Computed values

* As3B5N2 in #44: PET-MAD-S 1.6 (machine-learned potential) lowest optical phonon at the zone centre (negative if imaginary) 156.8 cm⁻¹
* BaCaCu4N2Si4 in #65: DFT (r2SCAN) energy of formation -0.51 eV per atom
* CdSc2O4 in Fd-3m: DFT-PBEsol Poisson's ratio (Hill average) 0.333, longitudinal speed of sound in a polycrystal 6.838 km/s, transverse speed of sound in a polycrystal 3.423 km/s, elastic Debye temperature 488.3 K
* AlCu4Hf in #216: DFT (LDA) density of states within about 0.2 eV of the Fermi level 0.458 states/eV per atom
* TiVC2 in P-6m2: PET-OMAD-S (machine-learned potential) volume 11.1 Å³ per atom
* Br4LiNaSr in #8, under 1 GPa: hybrid DFT (HSE06) calculated smallest direct gap 5.499 eV
* CuPtRuTa in #47: DFT (r2SCAN) lattice constant a 3.582 Å, lattice constant b 3.863 Å, lattice constant c 4.152 Å, density 15.62 g/cm³, mean distance to the nearest neighbour 2.634 Å
* AuNaTe in #186: DFT (r2SCAN) energy of formation -0.62 eV per atom
* Al2AsGa2P2Sb in #35: DFT-PBEsol hole mass (harmonic mean over directions) 0.185 m_e, shear modulus (Hill average) 40.64 GPa, Young's modulus (Hill average) 102.5 GPa, highest zone-centre vibration of the computed cell 406.0 cm⁻¹, energy of mixing from Ga2Al2As3Sb and Ga2Al2P3Sb in the Cmm2 structure 2.833 meV/atom, Poisson's ratio (Hill average) 0.261
* As2K3Na6P in #71, (010) biaxial strain, ε = +1.5%: DFT (r2SCAN) (remark: without LO-TO splitting) top optical phonon 205 cm⁻¹
* CaCoCu2O4 in #123: DFT-PBEsol volume 11.6 Å³ per atom
* half-Heusler NbRhSn: hybrid DFT (HSE06) calculated band gap 1.33 eV
* AgEu2Mg in #38: DFT-PBEsol bulk modulus 26 GPa
* HfMgO3 in #148: LDA (VWN) (remark: doubtful) hole mass (harmonic mean over directions) 2.044 m_e
* MgO3Si in #155: HSEsol calculated smallest direct gap 7.321 eV [measured: MgO3Si (enstatite, Pbca): band gap 8.8 eV (300 K, normal-incidence specular reflectance)]
* AlTa7 in #65: DFT-PBEsol lowest optical phonon at the zone centre (negative if imaginary) 83.40 cm⁻¹, electron-phonon coupling constant λ 1.000, electrons' mean free path at 300 K 1.973 nm
* Hf4SeTe3 in #5: N12-SX volume 22.2 Å³ per atom
* MoW5 in #12: DFT (r2SCAN) density of states within about 0.2 eV of the Fermi level 0.425 states/eV per atom
* Zr2FeIn in P4/mmm: hybrid DFT (HSE06) (remark: doubtful: it relaxed to a cell whose proportions differ from the given one's by over 8%) calculated band gap 0.00 eV
* Ag3Cu3Mo2 in #38: hybrid DFT (HSE06) (remark: doubtful: it includes the strain energy of another functional's geometry) energy of formation 0.76 eV per atom
* La6Sb3Se2S in C2/m, -1.5% uniaxial strain along [010]: DFT (r2SCAN) density of states within about 0.4 eV of the Fermi level 0.443 states/eV per atom, energy relative to the unstrained cell 3.489 meV/atom, uniaxial stress, positive in tension -2.455 GPa
* Ca2F8Sn in #12: MACE-MPA-0 (machine-learned potential) volume 14.7 Å³ per atom
* O2Te in #46: DFT-PBEsol lattice constant a 6.920 Å, lattice constant b 13.07 Å, lattice constant c 4.340 Å, density 5.400 g/cm³, mean distance to the nearest neighbour 1.900 Å [measured: O2Te (P41212): density 6.02 g/cm³ (298 K)]
* CaCuGa2Si in #44: PET-OMat-S (machine-learned potential) volume 18.1 Å³ per atom
* NaBVO4 in I-4: TPSS calculated band gap 0.26 eV
* HgNi in #221, -2.25% (001) biaxial strain, out-of-plane dimension fixed: hybrid DFT (HSE06) density of states within about 0.2 eV of the Fermi level 0.379 states/eV per atom, mean Fermi velocity 9.063 10⁵ m/s, energy relative to the unstrained cell 13.25 meV/atom, mean in-plane stress, positive in tension -6.792 GPa
* Al2Co3Mo in #123: hybrid DFT (HSE06) volume 11.5 Å³ per atom
* MnNi5 in #65: MACE-MPA-0 (machine-learned potential) (remark: without LO-TO splitting) top optical phonon 251 cm⁻¹
* rock-salt CCr, (110) biaxial strain, ε = -0.8%: DFT (r2SCAN) density 6.054 g/cm³, mean distance to the nearest neighbour 2.053 Å, shortest distance from Cr to its first shell of neighbours 2.053 Å, longest distance from Cr to its first shell of neighbours 2.068 Å, strain normal to the (110) plane 0.694 %
* AlIn2N4Sc in #166, under 2 GPa: DFT (r2SCAN) volume 11.2 Å³ per atom
* TiSn2Se6 in C2/m, on the lattice of ZrSn2Se6: r2SCAN+D3(BJ) mean distance to the nearest neighbour 2.651 Å, mean distance from the Ti site to its 6 nearest neighbours 2.611 Å
* AgAu2Ga2 in #164: LAK (remark: doubtful: it includes the strain energy of another functional's geometry) energy of formation -0.09 eV per atom